Compound, Case, Theory, Remark, Quadrupole coupling C_Q of ⁷¹Ga [MHz], Field-gradient asymmetry η
InGaZnO4 (amorphous), "Ga atom (bonded to 4 O; 2.25 Å from the defect) at interstitial H (charge -1; as a hydroxyl; nearest metals Ga at 2.2 Å, Ga at 2.5 Å, Ga at 2.7 Å, Zn at 2.8 Å and In at 3.0 Å)", r2SCAN, "such values missed their lab check; a learned potential made the glass; metals trap two of the electrons, and in HSE06 such forms are almost never as stable as charge +1; includes a lasting rearrangement of the glass", 13.9, 0.65